1. Al1 Ga3 Mg1 O8 Zn1 (R3m, no. 160): DFT (PBEsol) alloy formation enthalpy from the R-3m parent compounds Zn2Ga3AlO8 and Mg2Ga3AlO8 -1.718 meV atom⁻¹